When rocksalt thallium iodide is calculated with rev-vdW-DF2, the bulk modulus is 17 GPa. Experiment gives TlI (Cmcm) a bulk modulus of 17.1 GPa.

We ran SevenNet-l3i5+D3(BJ) (machine-learned potential) on In6TeSSe4 (Cm) and found that its bulk modulus is 25 GPa.

We ran DFT-r2SCAN on calcite-type gallium borate and found that its bulk modulus is 215 GPa.

We ran DFT-PBE on Li3Ge (Fm-3m) and found that its bulk modulus is 33 GPa.

We ran DFT-r2SCAN on RbSr2AsBr2 (P-6m2) and found that its bulk modulus is 25 GPa.

We ran MACE-MPA-0 (machine-learned potential) on NiAl2B6 (C2/m) and found that its bulk modulus is 224 GPa.

We ran DFT-PBEsol on cesium lead iodide (Pm-3m) (on the lattice of CsPbBr3) and found that its bulk modulus is 39 GPa. In experiments on unstrained CsPbI3 (orthorhombic Pnma), the bulk modulus is 27.7 GPa (298 K, synchrotron XRD).

When Ca2AuGe (Amm2) is calculated with PET-OMat-S (machine-learned potential), the bulk modulus is 44 GPa.

We ran DFT-PBEsol on cubic antiperovskite Ca3GeO (Pm-3m) and found that its bulk modulus is 63 GPa.

We ran MACE-MPA-0 (machine-learned potential) on Ni2Pt3PdSi3 (Amm2) and found that its bulk modulus is 159 GPa.

We ran DFT-PBEsol on cesium manganese fluoride (Pm-3m) (on the lattice of RbMnF3) and found that its bulk modulus is 89 GPa.

We ran PET-OMAD-S (machine-learned potential) on Al5NP4 (Imm2) and found that its bulk modulus is 94 GPa.

When Hg3Se2Te (P6_3mc) is calculated with Stillinger-Weber (force field), the bulk modulus is 47 GPa.

We ran SevenNet-l3i5 (machine-learned potential) on Hf2Zr3O10 (C2/m) and found that its bulk modulus is 238 GPa.

We ran PET-MAD-S 1.6 (machine-learned potential) on SrCdF4 (P4/mmm) and found that its bulk modulus is 90 GPa.

When CuZn (Pm-3m) (on the lattice of AuZn) is calculated with DFT-r2SCAN, the bulk modulus is 32 GPa. Experimentally, unstrained CuZn (Pm-3m) has a bulk modulus of 116 GPa.